Computed values

In5TlS6 (No. 11)
functional: Boltzmann equation in r²SCAN
r2SCAN BTE mode-averaged phonon linewidth normalized by frequency at room temperature: 10.60 %

Na2PO3 (No. 12)
functional: Boltzmann equation in r²SCAN
r2SCAN BTE mode-averaged phonon linewidth normalized by frequency at room temperature: 8.10 %

lithium metaplumbate (No. 15)
functional: Boltzmann equation in r²SCAN
r2SCAN BTE mode-averaged phonon linewidth normalized by frequency at room temperature: 40.59 %

Y2PbTe (R-3m), temperature: 300
functional: Boltzmann equation in r²SCAN+rVV10
r2SCAN BTE mode-averaged phonon linewidth normalized by frequency at room temperature: 0.70 %
Wigner coherence term as a fraction of the total lattice thermal conductivity at room temperature (r2SCAN, Boltzmann transport): 0.86 %

indium(I) selenide (No. 164)
functional: Boltzmann equation in r²SCAN+rVV10
r2SCAN BTE mode-averaged phonon linewidth normalized by frequency at room temperature: 6.00 %

CuTbOS (No. 129)
functional: Boltzmann equation in r²SCAN
r2SCAN BTE mode-averaged phonon linewidth normalized by frequency at room temperature: 10.60 %

K2MnCr2S6 (Cm), temperature: 300
functional: Boltzmann equation in r²SCAN
r2SCAN BTE mode-averaged phonon linewidth normalized by frequency at room temperature: 1.21 %
Wigner coherence term as a fraction of the total lattice thermal conductivity at room temperature (r2SCAN, Boltzmann transport): 5.77 %

CeCs2O3 (No. 36)
functional: Boltzmann equation in r²SCAN
r2SCAN BTE mode-averaged phonon linewidth normalized by frequency at room temperature: 9.28 %

LaCuOSe (P4/nmm)
functional: Boltzmann equation in r²SCAN
r2SCAN BTE mode-averaged phonon linewidth normalized by frequency at room temperature: 19.49 %

zinc-blende mercury telluride, temperature: 300
functional: Boltzmann equation in r²SCAN+rVV10
r2SCAN BTE mode-averaged phonon linewidth normalized by frequency at room temperature: 10.47 %

Ba2SiTe4 (No. 4)
functional: Boltzmann equation in r²SCAN
r2SCAN BTE mode-averaged phonon linewidth normalized by frequency at room temperature: 8.00 %

SrCuSeF (P4/nmm)
functional: Boltzmann equation in r²SCAN
r2SCAN BTE mode-averaged phonon linewidth normalized by frequency at room temperature: 21.86 %

LiCl (P63mc)
functional: Boltzmann equation in r²SCAN+rVV10
r2SCAN BTE mode-averaged phonon linewidth normalized by frequency at room temperature: 2.31 %

arsenic pentasulfide (No. 43)
functional: Boltzmann equation in r²SCAN
r2SCAN BTE mode-averaged phonon linewidth normalized by frequency at room temperature: 11.78 %

LiAg3O4 (P-1), temperature: 300
functional: Boltzmann equation in r²SCAN
r2SCAN BTE mode-averaged phonon linewidth normalized by frequency at room temperature: 3.51 %
Wigner coherence term as a fraction of the total lattice thermal conductivity at room temperature (r2SCAN, Boltzmann transport): 5.02 %

VY3O6 (No. 36), temperature: 300
functional: Boltzmann equation in r²SCAN
r2SCAN BTE mode-averaged phonon linewidth normalized by frequency at room temperature: 2.17 %
Wigner coherence term as a fraction of the total lattice thermal conductivity at room temperature (r2SCAN, Boltzmann transport): 10.17 %

Cu3La3Sb4 (No. 220)
functional: Boltzmann equation in r²SCAN
r2SCAN BTE mode-averaged phonon linewidth normalized by frequency at room temperature: 1.07 %

InNaTe2 (No. 140)
functional: Boltzmann equation in r²SCAN+rVV10
r2SCAN BTE mode-averaged phonon linewidth normalized by frequency at room temperature: 10.50 %

Ba2K2O3 (No. 166), temperature: 300, grain: 20
functional: Boltzmann equation in r²SCAN+rVV10
r2SCAN BTE mode-averaged phonon linewidth normalized by frequency at room temperature: 8.16 %

MnGe2Se4 (No. 62), temperature: 300
functional: Boltzmann equation in r²SCAN
r2SCAN BTE mode-averaged phonon linewidth normalized by frequency at room temperature: 5.52 %
Wigner coherence term as a fraction of the total lattice thermal conductivity at room temperature (r2SCAN, Boltzmann transport): 35.31 %

GdSbTe3 (No. 62), temperature: 300
functional: Boltzmann equation in r²SCAN+rVV10
r2SCAN BTE mode-averaged phonon linewidth normalized by frequency at room temperature: 1.90 %
Wigner coherence term as a fraction of the total lattice thermal conductivity at room temperature (r2SCAN, Boltzmann transport): 10.00 %

indium diiodide (No. 52)
functional: Boltzmann equation in r²SCAN+rVV10
r2SCAN BTE mode-averaged phonon linewidth normalized by frequency at room temperature: 9.43 %

Bi2GeTe4 (No. 166)
functional: Boltzmann equation in r²SCAN+rVV10
r2SCAN BTE mode-averaged phonon linewidth normalized by frequency at room temperature: 8.67 %

TlKBr4 (No. 52)
functional: Boltzmann equation in r²SCAN+rVV10
r2SCAN BTE mode-averaged phonon linewidth normalized by frequency at room temperature: 12.89 %

copper(I) tetracyanoborate (No. 215)
functional: Boltzmann equation in r²SCAN
r2SCAN BTE mode-averaged phonon linewidth normalized by frequency at room temperature: 11.80 %

GaNd3Te2 (No. 12), temperature: 300
functional: Boltzmann equation in r²SCAN
r2SCAN BTE mode-averaged phonon linewidth normalized by frequency at room temperature: 0.55 %
Wigner coherence term as a fraction of the total lattice thermal conductivity at room temperature (r2SCAN, Boltzmann transport): 2.93 %

RbSH (P21/m)
functional: Boltzmann equation in r²SCAN
r2SCAN BTE mode-averaged phonon linewidth normalized by frequency at room temperature: 59.20 %

β-Cu2BaS2
functional: Boltzmann equation in r²SCAN
r2SCAN BTE mode-averaged phonon linewidth normalized by frequency at room temperature: 12.89 %

Ga2Ca3N4 (No. 142), temperature: 300, grain: 20
functional: Boltzmann equation in r²SCAN
r2SCAN BTE mode-averaged phonon linewidth normalized by frequency at room temperature: 19.29 %

MoTiN2 (No. 194), temperature: 300
functional: Boltzmann equation in r²SCAN
r2SCAN BTE mode-averaged phonon linewidth normalized by frequency at room temperature: 2.89 %
Wigner coherence term as a fraction of the total lattice thermal conductivity at room temperature (r2SCAN, Boltzmann transport): 4.36 %